First-principles data

r2SCAN run on BaCd₂O₃ (#59) finished: mean net atomic charge of Ba from Bader analysis = 1.55 e, mean net atomic charge of Cd from Bader analysis = 1.18 e, mean net atomic charge of O from Bader analysis = -1.30 e
r2SCAN run on Ba3Rh2ZrO9 (P63/mmc) finished: mean net atomic charge of Ba from Bader analysis = 1.61 e, mean net atomic charge of Rh from Bader analysis = 1.58 e, mean net atomic charge of Zr from Bader analysis = 2.60 e, mean net atomic charge of O from Bader analysis = -1.18 e
r2SCAN run on Ti5MoPt4 (P4/mmm) finished: mean net atomic charge of Ti from Bader analysis = 1.42 e, mean net atomic charge of Mo from Bader analysis = -0.94 e, mean net atomic charge of Pt from Bader analysis = -1.55 e
r2SCAN run on BaSr₂Zn₂ (#15) finished: mean net atomic charge of Ba from Bader analysis = 1.05 e, mean net atomic charge of Sr from Bader analysis = 0.76 e, mean net atomic charge of Zn from Bader analysis = -1.28 e
r2SCAN run on Cu4Au11Zn9 (Cmmm) finished: mean net atomic charge of Cu from Bader analysis = 0.24 e, mean net atomic charge of Au from Bader analysis = -0.56 e, mean net atomic charge of Zn from Bader analysis = 0.58 e
r2SCAN run on TlMnTiS₃ (#63) finished: mean net atomic charge of Tl from Bader analysis = 0.65 e, mean net atomic charge of Mn from Bader analysis = 1.08 e, mean net atomic charge of Ti from Bader analysis = 1.73 e, mean net atomic charge of S from Bader analysis = -1.15 e
r²SCAN+rVV10 run on FeSc₇Br₁₂ (#148) finished: mean net atomic charge of Fe from Bader analysis = -2.54 e, mean net atomic charge of Sc from Bader analysis = 1.60 e, mean net atomic charge of Br from Bader analysis = -0.72 e
r²SCAN+rVV10 run on Cs5Sb2Br12 (C2/m) finished: mean net atomic charge of Cs from Bader analysis = 0.86 e, mean net atomic charge of Sb from Bader analysis = 1.47 e, mean net atomic charge of Br from Bader analysis = -0.60 e
r2SCAN run on Cs₃BeF₅ (#140) finished: mean net atomic charge of Cs from Bader analysis = 0.91 e, mean net atomic charge of Be from Bader analysis = 1.78 e, mean net atomic charge of F from Bader analysis = -0.90 e
r2SCAN run on Heusler Pd₂TiSn finished: mean net atomic charge of Pd from Bader analysis = -0.89 e, mean net atomic charge of Ti from Bader analysis = 1.48 e, mean net atomic charge of Sn from Bader analysis = 0.31 e
r2SCAN run on Sc₂RhPdAl₄ (#38) finished: mean net atomic charge of Sc from Bader analysis = 1.57 e, mean net atomic charge of Rh from Bader analysis = -3.75 e, mean net atomic charge of Pd from Bader analysis = -3.31 e, mean net atomic charge of Al from Bader analysis = 0.98 e
r2SCAN run on Sc₃AuC (#174) finished: mean net atomic charge of Sc from Bader analysis = 1.53 e, mean net atomic charge of Au from Bader analysis = -2.89 e, mean net atomic charge of C from Bader analysis = -1.71 e
r2SCAN run on Na₃As (#225) finished: mean net atomic charge of Na from Bader analysis = 0.77 e, mean net atomic charge of As from Bader analysis = -2.32 e
r²SCAN+rVV10 run on Ag₂PbThBr₈ (#2) finished: mean net atomic charge of Ag from Bader analysis = 0.49 e, mean net atomic charge of Pb from Bader analysis = 1.21 e, mean net atomic charge of Th from Bader analysis = 2.44 e, mean net atomic charge of Br from Bader analysis = -0.58 e
r2SCAN run on PdAg6Au5 (Immm) finished: mean net atomic charge of Pd from Bader analysis = -0.10 e, mean net atomic charge of Ag from Bader analysis = 0.20 e, mean net atomic charge of Au from Bader analysis = -0.22 e
r2SCAN run on Nb2CuAs (P21/m) finished: mean net atomic charge of Nb from Bader analysis = 0.97 e, mean net atomic charge of Cu from Bader analysis = -0.74 e, mean net atomic charge of As from Bader analysis = -1.20 e
r²SCAN+U run on Ba₂CuMgV₂F₁₄ (#15) finished: mean net atomic charge of Ba from Bader analysis = 1.76 e, mean net atomic charge of Cu from Bader analysis = 1.39 e, mean net atomic charge of Mg from Bader analysis = 1.82 e, mean net atomic charge of V from Bader analysis = 2.11 e, mean net atomic charge of F from Bader analysis = -0.78 e
r2SCAN run on CaSc₅ (#8) finished: mean net atomic charge of Ca from Bader analysis = 1.04 e, mean net atomic charge of Sc from Bader analysis = -0.21 e
r2SCAN run on Y₃Ga (#71) finished: mean net atomic charge of Ga from Bader analysis = -2.17 e
r2SCAN run on La₄Au₃Sn (#25) finished: mean net atomic charge of La from Bader analysis = 1.46 e, mean net atomic charge of Au from Bader analysis = -1.51 e, mean net atomic charge of Sn from Bader analysis = -1.32 e
r²SCAN+rVV10 run on Ta₃Te₂Se₄ (#156) finished: mean net atomic charge of Ta from Bader analysis = 1.52 e, mean net atomic charge of Te from Bader analysis = -0.59 e, mean net atomic charge of Se from Bader analysis = -0.84 e
r²SCAN+rVV10 run on Cs₆TeBr₄ (#63) finished: mean net atomic charge of Cs from Bader analysis = 0.80 e, mean net atomic charge of Te from Bader analysis = -1.46 e, mean net atomic charge of Br from Bader analysis = -0.84 e
r2SCAN run on Cs₃RbCd₂Pb₂ (#6) finished: mean net atomic charge of Cs from Bader analysis = 0.66 e, mean net atomic charge of Rb from Bader analysis = 0.70 e, mean net atomic charge of Cd from Bader analysis = -0.27 e, mean net atomic charge of Pb from Bader analysis = -1.07 e
r2SCAN run on ordered Ca₂In₀.₅Al₀.₅ (#15) finished: mean net atomic charge of Ca from Bader analysis = 1.23 e, mean net atomic charge of In from Bader analysis = -2.97 e, mean net atomic charge of Al from Bader analysis = -1.94 e